r2SCAN+rVV10 run on CuC6O4N8H4 (P-1) finished: nearest neighbours (C–H) = 1.08 Å, nearest neighbours (C–N) = 1.16 Å, nearest neighbours (O–N) = 1.22 Å, nearest neighbours (Cu–N) = 1.94 Å
r2SCAN+U+rVV10 run on LiV3I8 (R-3m) finished: nearest neighbours (V–I) = 2.82 Å, nearest neighbours (Li–I) = 2.90 Å
r2SCAN run on Ba2TbNbO6 (I4/m) finished: nearest neighbours (Nb–O) = 2.00 Å, nearest neighbours (Tb–O) = 2.26 Å, nearest neighbours (Ba–O) = 2.82 Å
r2SCAN run on NaBiPd2F8 (I422) finished: nearest neighbours (Pd–F) = 1.99 Å, nearest neighbours (Bi–F) = 2.37 Å, nearest neighbours (Na–F) = 2.42 Å
r2SCAN run on Ta5Nb3 (P4/mmm) finished: nearest neighbours (Ta–Nb) = 2.85 Å
r2SCAN+rVV10 run on C18H14N2O3 (P-1) finished: nearest neighbours (H–N) = 1.02 Å, nearest neighbours (C–H) = 1.08 Å, nearest neighbours (C–O) = 1.23 Å, nearest neighbours (C–N) = 1.28 Å, nearest neighbours (C–C) = 1.36 Å
r2SCAN run on UFe2Zn20 (Fd-3m) finished: nearest neighbours (Fe–Zn) = 2.47 Å, nearest neighbours (Zn–Zn) = 2.61 Å, nearest neighbours (U–Zn) = 3.02 Å
r2SCAN run on Na2PbUO6 (R3) finished: nearest neighbours (U–O) = 2.07 Å, nearest neighbours (Pb–O) = 2.16 Å, nearest neighbours (Na–O) = 2.35 Å
r2SCAN+rVV10 run on CsK2InBi2 (Ibam) finished: nearest neighbours (In–Bi) = 2.99 Å, nearest neighbours (K–Bi) = 3.52 Å, nearest neighbours (Cs–Cs) = 3.86 Å
r2SCAN+rVV10 run on NaZnPSe4 (I-4) finished: nearest neighbours (P–Se) = 2.22 Å, nearest neighbours (Zn–Se) = 2.44 Å, nearest neighbours (Na–Se) = 2.82 Å
r2SCAN run on PuPtGeH (P-6m2) finished: nearest neighbours (Pt–H) = 1.88 Å, nearest neighbours (Pt–Ge) = 2.56 Å, nearest neighbours (Pu–H) = 2.56 Å
r2SCAN+rVV10 run on Al(OH)2At·2H2O (C2/c) finished: nearest neighbours (O–H) = 0.96 Å, nearest neighbours (Al–O) = 1.85 Å, nearest neighbours (H–At) = 2.57 Å
r2SCAN+rVV10 run on Cs2LiAlSb2 (Ibam) finished: nearest neighbours (Al–Sb) = 2.74 Å, nearest neighbours (Li–Sb) = 2.96 Å, nearest neighbours (Cs–Sb) = 3.76 Å
r2SCAN run on La2BiCuS5 (Pnma) finished: nearest neighbours (Cu–S) = 2.27 Å, nearest neighbours (Bi–S) = 2.71 Å, nearest neighbours (La–S) = 2.95 Å
r2SCAN+rVV10 run on K3HoY2Se6 (C2/m) finished: nearest neighbours (Ho–Se) = 2.86 Å, nearest neighbours (Y–Se) = 2.88 Å, nearest neighbours (K–Se) = 3.26 Å
r2SCAN run on CeNiAs2 (I4/mmm) finished: nearest neighbours (Ni–As) = 2.37 Å, nearest neighbours (As–As) = 2.85 Å, nearest neighbours (Ce–As) = 3.05 Å